CsCl-type rhodium aluminide (P = 10 GPa) was studied in LDA, where its electronic density of states near the Fermi level (within about 0.2 eV) equals 0.234 states/eV per atom and its Fermi-surface average of v_F equals 6.213 10⁵ m/s.

titanium arsenide (P63/mmc) was studied in PBEsol, where its electronic density of states near the Fermi level (within about 0.2 eV) equals 0.464 states/eV per atom.

Within WC, Al3NiPt (P3m1) (P = 4 GPa) is found to have an electronic density of states near the Fermi level (within about 0.2 eV) of 0.206 states/eV per atom.

NbTiC2 (R-3m) was studied in RPBE, where its electronic density of states near the Fermi level (within about 0.2 eV) equals 0.319 states/eV per atom and its Fermi-surface average of v_F equals 6.093 10⁵ m/s.

HfVSiGe (Pmm2) was studied in revPBE, where its electronic density of states near the Fermi level (within about 0.2 eV) equals 0.676 states/eV per atom.

Mo3C2P (R32) (biaxial ε_∥ = +1%, (0001) plane) was studied in revPBE, where its electronic density of states near the Fermi level (within about 0.2 eV) equals 0.284 states/eV per atom.

PbZrNAs (P3m1) was studied in rev-vdW-DF2, where its electronic density of states near the Fermi level (within about 0.2 eV) equals 0.418 states/eV per atom and its Fermi-surface average of v_F equals 6.866 10⁵ m/s.

L21 AlAu2Mn was studied in LDA, where its electronic density of states near the Fermi level (within about 0.2 eV) equals 0.380 states/eV per atom, its Fermi-surface average of v_F equals 7.862 10⁵ m/s, its spin polarization around the Fermi energy equals -18.73 % and its largest single-site spin moment (m_max) equals 3.417 μB.

Ga2RuLi (Fm-3m) was studied in PBEsol, where its electronic density of states near the Fermi level (within about 0.2 eV) equals 0.425 states/eV per atom and its Fermi-surface average of v_F equals 7.025 10⁵ m/s.

B2 ruthenium monosilicide (P = 12 GPa) was studied in PW91, where its electronic density of states near the Fermi level (within about 0.2 eV) equals 0.111 states/eV per atom.

SnSTe (P21/m) (biaxial ε_∥ = +3%, (010) plane) was studied in PBE+D3(BJ), where its electronic density of states near the Fermi level (within about 0.2 eV) equals 0.267 states/eV per atom, its total energy per atom referenced to zero strain equals 7.836 meV/atom and its avg. in-plane stress (+ = tension) equals 1.585 GPa.

Within PBE, MgPbS2 (P-6m2) (remark: doubtful) is found to have an electronic density of states near the Fermi level (within about 0.2 eV) of 0.151 states/eV per atom.

Within PBE, Al6WTi (P4/mmm) (biaxial ε_∥ = -2.4%, (001) plane) is found to have an electronic density of states near the Fermi level (within about 0.2 eV) of 0.309 states/eV per atom, a total energy per atom referenced to zero strain of 18.31 meV/atom and an avg. in-plane stress (+ = tension) of -8.250 GPa.

Within PBEsol, GaRu (Pm-3m) (at the lattice parameters of RuSi) is found to have an electronic density of states near the Fermi level (within about 0.2 eV) of 0.778 states/eV per atom, a Fermi-surface average of v_F of 5.344 10⁵ m/s, an arithmetic mean of the Voigt and Reuss shear moduli of 138.8 GPa, a polycrystalline Young's modulus (Hill) of 365.5 GPa, a C11 of 462.6 GPa and a C12 of 266.3 GPa.

cupric oxide (P42/mmc) (+4.5% [110]/[001] shear strain) was studied in PBE, where its electronic density of states near the Fermi level (within about 0.2 eV) equals 0.561 states/eV per atom, its Fermi-surface average of v_F equals 2.916 10⁵ m/s, its total energy per atom referenced to zero strain equals 0.950 meV/atom and its shear stress component equals 0.627 GPa.

Within MS2, rock-salt aluminum arsenide (Fm-3m) is found to have an electronic density of states near the Fermi level (within about 0.2 eV) of 0.374 states/eV per atom, a Fermi-surface average of v_F of 7.302 10⁵ m/s and an E − E(P63/mmc) of 47.92 meV/atom.